Computed values

At the r2SCAN level, a substitutional Si impurity at the Ge site in Ca3PdGa3Ge2 [No. 157] (1 in 6) shows a lattice constant a of 6.929 Å, a lattice constant c of 4.369 Å, a mean distance from the doped site to its 9 nearest neighbours of 2.899 Å and a change in volume per atom of -0.334 %.
According to r2SCAN+D3(BJ), TiPt4Se5Te5 [No. 156] has a lattice constant a of 3.858 Å and a lattice constant c of 27.38 Å.
According to r2SCAN, a substitutional Te impurity at the As site (next to 4 Ga) in In4Ga3As4Sb3 [No. 160] (8.33% Te) has a lattice constant a of 4.373 Å, a lattice constant c of 74.36 Å and a change in volume per atom of 1.839 %.
According to r2SCAN, LaRhAl11 [No. 2] has a lattice constant a of 5.153 Å, a lattice constant b of 6.848 Å and a lattice constant c of 7.241 Å.